ωB97M-V/SMD//B3LYP-D4 predicts that the attack of aqueous HF2⁻ on the SiGe cluster model SiF3-Si(SiH3)(GeH3)2 with cleavage of the Si–Si bond (plus 3 explicit H2O, etchant conc. 1 M, proceeding associatively) (remark: this method missed its lab check; the vibrations don't confirm a saddle) has an electronic energy of the third transition state relative to the separated reactants (Si-Si breaks) of -59.6 kJ/mol.
optB88-vdW//rev-vdW-DF2 gives the splitting of surface-bound SiH2Cl2 into adsorbed SiHCl2 and one hydrogen adatom on the silicon-terminated (110) face of Mo3Si precovered with 7.4 bromine atoms per square nanometer (slab cell with a surface area of 1.35 nm²) (remark: the same calculation in rev-vdW-DF2 missed its lab check on clean surfaces' barriers; the saddle has no imaginary mode on a rigid slab; the layer rearranges into a higher form than its reference, and a lower one may exist) an activation energy from the adsorbed reactant of 1.31 eV and a transition-state energy referenced to the vapor-phase reactant of 0.89 eV.
harmonic transition-state theory on r2SCAN+rVV10//rev-vdW-DF2 gives the reaction CHCNH2* → CHCNH* + H* on Al/Cu-terminated θ-CuAl2(101) (remark: the same calculation in rev-vdW-DF2 missed its lab check on barriers; the surface itself rearranges) a lg(k_fwd/s⁻¹) at 200 °C of -0.4, a lg(k_fwd/s⁻¹) at 300 °C of 1.8, a lg(k_fwd/s⁻¹) at 400 °C of 3.4, a log10 of the reverse rate coefficient in s⁻¹ per surface site at 300 °C, for unit coverages of the reacting species of 0.8 and a log10 of the reactive sticking coefficient at 300 °C of 0.0.
r2SCAN molecular dynamics gives the recoil ejection of AlF2 from the surface of rearranged form of amorphous Al2O3 with F, then modified (O replaced by 2 F: 0.9 per nm²) (individual trajectory after a 15.64 eV surface-normal kick toward the vacuum on AlF2 as a whole, linked to the slab by 2 Al–O bonds, its Al located 1.32 Å below the uppermost atom, 1.11 nm² cell at 0 K) (remark: a learned potential made the glass) a z(7.93 fs) − z(0) for AlF2 of 0.53 Å, a z(16 fs) − z(0) for AlF2 of 1.05 Å, a z(24.36 fs) − z(0) for AlF2 of 1.54 Å, a z(33.17 fs) − z(0) for AlF2 of 2.03 Å, a z(42.67 fs) − z(0) for AlF2 of 2.50 Å and a z(55.31 fs) − z(0) for AlF2 of 3.06 Å.
r2SCAN meta-GGA predicts that W_Si in silicon (Si) (charge state -1, 1 unpaired electron) (remark: sensitive to a small gap between the defect's levels) has an on-site IFC of W (softest axis) of 17.3 eV/Å², an on-site force constant of W along the intermediate principal axis of 18.8 eV/Å² and an on-site force constant of W along the stiffest direction of 18.8 eV/Å².
r2SCAN ΔSCF on r2SCAN+rVV10 geometries gives a Ti atom (in Cl3Ti; bonded to 3 Cl, and to S of the surface) of the adsorbed product of the step S-H* + TiCl4 → S-TiCl3* + HCl on SH- and H-passivated Ge(100)-2×1 (one of each per dimer, SH lining one side of the row and H the other) (adsorbate coverage of 0.78 per nm²) (remark: not checked against measurements; the product may have lower forms; less sure for a transition metal in a compound) a Ti 2p3/2 BE shift, initial-state part (reference: Ti bonded to 4 Cl in gas-phase TiCl4) of -0.57 eV.
HSE06 hybrid DFT predicts that B_Si–Ge_Si in quartz (silica) (P3221) (total magnetic moment 2 μB for q = +1 and 1 μB for q = 0, metastable configuration at q = 0) (remark: such values missed their lab check) has a ħΩ (charge +1, +1/0 configuration coordinate) of 28 meV, a Franck–Condon relaxation energy in charge state 0 after a vertical transition from charge state +1 of 1.35 eV, a S_HR in charge state 0, from the geometry of charge state +1 of 33 and a ħΩ (charge 0, +1/0 configuration coordinate) of 34 meV.
rev-vdW-DF2 gives the reaction Al(hfac)(CH3)* → Al(hfac)* + CH3* on Al/Cu-terminated η2-CuAl(001) (axes b < c < a) (hfac: hexafluoroacetylacetonate) a TS Al···C distance (bond cleavage) of 2.78 Å, a ν‡ (magnitude of the imaginary frequency, fixed slab) of 55 cm⁻¹, a net Bader charge of the adsorbate at the transition state of -1.35 e and a change in forward activation energy on including zero-point energy of -0.04 eV.